Calculated properties

1. TaTi2NbO8 (Pmmm): r²SCAN (remark: doubtful: the cell and its end members may not have kept one structure) excess enthalpy over a mechanical mixture of Pmmm TaNb3O8 and Pmmm TaTi3O8 -19.38 meV/atom
2. hexagonal gadolinium chloride(0001) surface, 4.1 Å thick: PBE total magnetic moment per atom 1.8 Bohr magnetons per atom
3. Nb6SnPb (Pm-3): PBE calculated energy gap 0.0 eV
4. TaMoS4, Fe-for-Mo substitution (FeMo) in a sheet, 25% Fe-doped: PBEsol (remark: doubtful) work function 5.8 eV
5. B2CS, sheet: PBEsol CBM effective mass 0.46 m_e
6. InGa3Al2As6 (Pm): GFN1-xTB (tight binding) V/N 23 Å³ per atom
7. barium stannate (I4/mcm): PBE CBM effective mass 0.13 m_e [measured: BaSnO3 (cubic perovskite, Pm-3m): electron mass 0.19 m_e (film, 1.6e+19 carriers per cm³, n-type doped)]
8. Hf2N2O(001) surface (C2/c), 4.8 Å thick: SevenNet-l3i5 (machine-learned potential) surface energy per unit area 1.4 J/m²
9. ScInN2(110) surface (P4/mmm), 6.8 Å thick: PET-MAD-S 1.6 (machine-learned potential) surface energy per unit area 1.1 J/m²
10. TiNiSi2 (P4/mmm), Pd substituting for Ni, 25% Pd: WC electronic DOS in a window of about ±0.4 eV centered on the Fermi energy 0.501 states/eV per atom
11. Hf3ZrS8 (P-3m1), neutral vacancy on the S sublattice (VS) (site 2 of 4), 36-atom simulation cell: rVV10 (remark: doubtful: the moment doesn't fit the electron count, so bands are partly filled on this k-mesh) net spin magnetic moment per cell 1.533 μ_B, maximum atom-resolved spin moment 0.203 μ_B
12. lonsdaleite silicon, neutral single vacancy (VSi), 36-atom host supercell, chemical potentials taken from the elemental phases: optB86b-vdW (remark: doubtful: it includes the strain energy of another functional's geometry) formation energy 3.3 eV [measured: Si (Fd-3m): vacancy formation energy 3.6 eV (EPR)]
13. Ag5Pb2O6 (P-31m): PBE electronic DOS in a window of about ±0.4 eV centered on the Fermi energy 0.111 states/eV per atom
14. bismuth bromide (P-31m), Te-for-Br substitution (TeBr), 16.7% Te-doped: PBE+D3(BJ) calculated largest energy gap near the Fermi level 1.213 eV, calculated energy separation between the highest filled and lowest empty states 0.462 eV
15. Ga3AsSb2 (P3m1), neutral Cu interstitial, 24-atom cell: PBE displacement d_max of the most displaced host atom 0.203 Å
16. GeCSi6(010) surface (Cm), 7.3 Å thick: PBEsol electronic DOS in a window of about ±0.2 eV centered on the Fermi energy 0.239 states/eV per atom
17. Hf3ZrCN3 (I4mm), neutral vacancy on the C sublattice (VC), 32-atom host supercell, chemical potentials taken from the elemental phases: MACE-MPA-0 (machine-learned potential) formation energy 2.2 eV
18. WO2F2 (Pmc21), sheet, 1 layer: rev-vdW-DF2 ionisation energy 9.0 eV
19. Mg4ZnO5(110) surface (I4/mmm), 4.2 Å thick: revPBE+D3(BJ) (remark: doubtful: it includes the strain energy of another functional's geometry) surface energy per unit area 1.6 J/m²
20. rutile-type chromium dioxide(001) surface, 5.8 Å thick: r²SCAN electron affinity χ 5.7 eV
21. SnGeSi4N8 (R3m), neutral N vacancy (next to 3 Si and 1 Sn), 28-atom cell: GFN1-xTB (tight binding) calculated largest energy gap near the Fermi level 0.630 eV, calculated energy separation between the highest filled and lowest empty states 0.000 eV
22. chalcopyrite copper indium diselenide(110) surface, 6.2 Å thick: PW91 (remark: doubtful: it includes the strain energy of another functional's geometry) surface energy per unit area 0.3 J/m²
23. Mg2SnGeN4 (Pc): PET-OMat-S (machine-learned potential) V/N 13 Å³ per atom
24. O'3-NaNiO2 (C2/m), (100) surface, 5.0 Å film: vdW-DF-cx maximum atom-resolved spin moment 0.623 μ_B